First-principles data

rev-vdW-DF2//r2SCAN+rVV10 run on ZnF2 surface with (110) orientation, reaction Zn(C2H5)2* → Zn vacancy + Zn(C2H5)2(g) at a top Zn atom (originally bonded to 5 F), A = 1.65 nm² per surface cell (remark: not checked against measurements; a state may be metastable) finished: energy cost of releasing the etch product from the surface into the gas phase = 0.45 eV
rev-vdW-DF2//r2SCAN+rVV10 run on YF3 surface with (010) orientation, reaction YCl3* → Y vacancy + YCl3(g) at a top Y atom (originally bonded to 8 F), A = 1.66 nm² per surface cell (remark: not checked against measurements) finished: energy cost of releasing the etch product from the surface into the gas phase = 5.39 eV
HSE06-D3(BJ)//r2SCAN+rVV10 run on (100) ScF3 at the fivefold site, reaction Sc(py)* + 3 F* → Sc vacancy + ScF3(py)(g) (py = pyridine) at a top Sc atom (originally bonded to 5 F), A = 1.62 nm² per surface cell (remark: not checked against measurements; the vacancy's form may be peculiar to r2SCAN+rVV10) finished: energy cost of releasing the etch product from the surface into the gas phase = 6.05 eV
rev-vdW-DF2//r2SCAN+rVV10 run on surface-chlorinated monoclinic HfO2(-111) (Cl coverage: 9.2 atoms/nm²), reaction Hf(py)* + 4 Cl* → Hf vacancy + HfCl4(py)(g) (py = pyridine) at a top Hf atom (originally bonded to 4 O and 3 Cl), A = 1.31 nm² per surface cell (remark: not checked against measurements; includes the strain of a crowded layer; may include a rearrangement of the surface) finished: energy cost of releasing the etch product from the surface into the gas phase = 1.81 eV
rev-vdW-DF2//r2SCAN+rVV10 run on fluorinated β-Ga2O3(010) with 11.6 F/nm², reaction Ga(NMe2)* + 2 F* → Ga vacancy + GaF2(NMe2)(g) at a top Ga atom (originally bonded to 3 F and 2 O), A = 1.37 nm² per surface cell (remark: not checked against measurements; the surface is metastable, as it has a lower form) finished: energy cost of releasing the etch product from the surface into the gas phase = 4.73 eV
HSE06-D3(BJ)//r2SCAN+rVV10 run on α-AlF3(01-12) with a single AlF3 ad-unit, reaction Al(Me2amd)2* + F* → AlF(Me2amd)2(g) (Me2amd = N,N'-dimethylacetamidinate) at the added Al atom (originally bonded to 5 F), A = 1.92 nm² per surface cell (remark: not checked against measurements; a state may be metastable) finished: energy cost of releasing the etch product from the surface into the gas phase = 3.49 eV
rev-vdW-DF2//r2SCAN+rVV10 run on (01-12) GaF3 at the fivefold site, reaction Ga(OCH3)* + 2 F* → Ga vacancy + GaF2(OCH3)(g) at a top Ga atom (originally bonded to 5 F), A = 2.01 nm² per surface cell (remark: not checked against measurements) finished: energy cost of releasing the etch product from the surface into the gas phase = 4.18 eV
r2SCAN+rVV10 run on fluorinated bixbyite In2O3(111), with 3.4 F per nm², reaction InBr3* → In vacancy + InBr3(g) at a top In atom (originally bonded to 3 O and 3 F), 1.78 nm² cell (remark: not checked against measurements; a state may be metastable) finished: energy cost of releasing the etch product from the surface into the gas phase = 5.54 eV